We ran LDA on the (112̄0) facet of magnesium metagermanate ilmenite (5.0 Å thick film) and found that its electron affinity is 4.5 eV.
We ran LDA on the (010) surface of InAlN2 (Pmc21) (5.8 Å film) and found that its electron affinity is 4.4 eV.
When an atomically thin sheet of FIPb (P4/nmm) (number of layers: 2) is calculated with HSE06@PBE, the electron affinity is 4.1 eV.
When the (0001) facet of α-quartz silica (9.1 Å thick film) is calculated with PBEsol, the electron affinity is 4.7 eV. As measured, SiO2 (amorphous) has an electron affinity of 0.9 eV (298 K).
We ran rev-vdW-DF2 on a sheet of PbO (Pmn21) (2 layers) and found that its electron affinity is 2.8 eV.
When the (010) facet of Ge₃Si₂Sn (Imm2) (hydrogen-terminated film, 18.2 Å thick) is calculated with PBE, the electron affinity is 3.5 eV.
We ran PBEsol+U on the (100) facet of CoNbO₄ (C2/m) (11.5 Å thick film) (remark: doubtful: the cells may differ in a second way, such as a distortion that only some of them made, so their differences needn't come from the stated change) and found that its electron affinity is 6.4 eV.
When an atomically thin sheet of ordered Bi₂S₁.₅Te₁.₅ (C2/m) (number of layers: 2) is calculated with HSE06, the electron affinity is 4.9 eV.
When a sheet of MgCl2 is calculated with rSCAN, the electron affinity is 2.6 eV.
When the (112̄0) facet of As₂Ga₃Sb (P3m1) (8.4 Å thick film) is calculated with PBEsol, the electron affinity is 4.0 eV.
We ran PBE on the (100) surface of In2O3 (C2/m) (17.4 Å film) and found that its electron affinity is 5.5 eV. In the lab, In2O3 (Ia-3) shows an electron affinity of 4.3 eV.
When the (010) facet of ordered Zr₀.₅Ti₀.₅O₂ (Pc) (9.9 Å thick film) is calculated with PBEsol, the electron affinity is 4.0 eV.